DFT results

tetragonal V2RhSi2 [P4/mbm] was studied in DFT-r2SCAN, where its ΔEf equals -0.58 eV/atom. Within HSEsol, orthorhombic NbTaWMo [Pmmm] (remark: without LO-TO splitting) is found to have a top zone-centre optical mode of 260 cm^-1.